formula, system, theory, remark, core-level Si 2p3/2 binding-energy shift (relative to Si bonded to N and 3 C in gaseous SiMe3(NC4H8)) [eV]
"dried amorphous SiO2 surface with strained, exposed Si and a free OH density of 1.4 nm⁻²", "Si atom (bonded to 3 C and N) of intact adsorbed trimethyl(pyrrolidino)silane, θ = 0.69 nm⁻²", HSE06 ΔSCF on r2SCAN+rVV10 geometries, "not checked against measurements; one small patch, and a learned potential made the glass; the surface is metastable, as it has a lower form", 1.55